Computed values

Compound  System  Theory  Remark  Quadrupole coupling C_Q of ⁷¹Ga [MHz]  Field-gradient asymmetry η
a-InGaZnO4 (cooling rate 3 K/ps)  Ga atom (bonded to 5 O; 2.94 Å from the defect) at an O vacancy holding one H (charge +1; as H on metal; the missing O was bonded to 3 In; nearest metals In at 1.9 Å, In at 2.2 Å, In at 2.3 Å, Ga at 2.9 Å and Ga at 3.5 Å)  r²SCAN  such values missed their lab check; a learned potential made the glass  -9.2  0.77